the reaction CCHCH2CCCH2CH2CO* + O* → CCHCHCCCH2CH2CO* + OH* on Ru(0001)
functional: harmonic transition-state theory on rev-vdW-DF2
remark: this method missed its lab check on barriers
log10 of the forward rate constant in s⁻¹ at 200 °C, per site at unit coverages: -0.8
log10 of the forward rate constant in s⁻¹ at 300 °C, per site at unit coverages: 1.7
log10 of the forward rate constant in s⁻¹ at 400 °C, per site at unit coverages: 3.4
log10 of the backward rate constant in site⁻¹ s⁻¹ at 300 °C and unit coverages: 4.9

the reaction MoO2Cl2* → MoOCl2* + O* on Mo(110) precovered with 23.2 B per nm², 1.12 nm² cell
functional: harmonic transition-state theory on rev-vdW-DF2
remark: this method missed its lab check on clean surfaces' barriers; may be too fast, as any rise to the separated fragments isn't counted
log10(kf/s⁻¹) at 200 °C: 7.5
log10(kf/s⁻¹) at 300 °C: 8.3
log10(kf/s⁻¹) at 400 °C: 8.9
common logarithm of the reaction probability per molecule striking the surface from the gas at 300 °C: 0.0

the reaction cyclo[CH2CH2CH2CHCH2CH2CHCH]* → cod* + H* on Al/Ir-terminated IrAl(110), cod: 1,5-cyclooctadiene
functional: harmonic transition-state theory on optB88-vdW//rev-vdW-DF2
remark: the same calculation in rev-vdW-DF2 missed its lab check on barriers; the barrier may be too low, as DFT didn't follow the whole path
log10(kf/s⁻¹) at 200 °C: 5.8
log10(kf/s⁻¹) at 300 °C: 7.1
log10(kf/s⁻¹) at 400 °C: 8.0
log10 of the backward rate constant in site⁻¹ s⁻¹ at 300 °C and unit coverages: 1.4

elementary step CH₃CH₂CH₂C* + * → CH₃CH₂CHC* + H* on Ir(211)
functional: harmonic transition-state theory on optB88-vdW//rev-vdW-DF2
remark: the same calculation in rev-vdW-DF2 missed its lab check on barriers
log10(kf/s⁻¹) at 200 °C: 8.4
log10(kf/s⁻¹) at 300 °C: 9.2
log10(kf/s⁻¹) at 400 °C: 9.8
log10 of the backward rate constant in site⁻¹ s⁻¹ at 300 °C and unit coverages: 6.0

elementary step NH₂* + * → NH* + H* on Rh(111)
functional: harmonic transition-state theory on r2SCAN+rVV10//rev-vdW-DF2
remark: the same calculation in rev-vdW-DF2 missed its lab check on barriers; the slab's lower magnetic state isn't used
log10(kf/s⁻¹) at 200 °C: 5.1
log10(kf/s⁻¹) at 300 °C: 6.5
log10(kf/s⁻¹) at 400 °C: 7.6
log10 of the backward rate constant in site⁻¹ s⁻¹ at 300 °C and unit coverages: 2.5

dissociation of MoOBr₂* into MoOBr* and Br* on Si-terminated hexagonal MoSi₂(101̄1)
functional: harmonic transition-state theory on rev-vdW-DF2
remark: this method missed its lab check on barriers
log10(kf/s⁻¹) at 200 °C: 5.0
log10(kf/s⁻¹) at 300 °C: 6.3
log10(kf/s⁻¹) at 400 °C: 7.2

CHNH* → CH* + NH* on Si-terminated NiSi₂(111)
functional: harmonic transition-state theory on optB88-vdW//rev-vdW-DF2
remark: the same calculation in rev-vdW-DF2 missed its lab check on barriers; the surface itself rearranges
log10(kf/s⁻¹) at 200 °C: -5.1
log10(kf/s⁻¹) at 300 °C: -1.9
log10(kf/s⁻¹) at 400 °C: 0.4
log10 of the backward rate constant in site⁻¹ s⁻¹ at 300 °C and unit coverages: 1.6